At the DD-RSH-CAM level, Sn on the S site (SnS) in zinc-blende CdS (No. 216) shows a transition level ε(+4/+1) measured from the VBM of 1.26 eV, a transition level ε(+4/+1) measured down from the CBM of 1.42 eV, a transition level ε(+1/0) measured from the VBM of 1.83 eV, a donor ionization energy (+1/0) of 0.85 eV, an acceptor ionization energy (0/−1) of 2.37 eV and a transition level ε(0/−1) measured down from the CBM of 0.31 eV.
According to DD-RSH-CAM, La on the Ba site (LaBa) in tetragonal BaTiO3 (No. 99) (remark: the perfect host is probably unstable at 0 K; less sure for a partly filled d or f shell; this method missed its lab check) has a transition level ε(+1/0) measured from the VBM of 3.66 eV and a donor ionization energy (+1/0) of 0.70 eV.